r²SCAN predicts that WRh2Al in P4/mmm (-1% biaxial strain in the (100) plane) has an electronic DOS in a window of about ±0.2 eV centered on the Fermi energy of 0.263 states/eV per atom, a mean carrier speed at the Fermi energy of 6.899 10⁵ m/s, an energy relative to the unstrained structure of 4.677 meV/atom and an average of the two in-plane principal stresses (tension taken as positive) of -5.604 GPa.